Computed values

Formula  Symmetry  Method  Remark  Formation energy [eV/atom]
Mn4Fe2GeSi  P-4m2  DFT-r2SCAN  doubtful  -0.14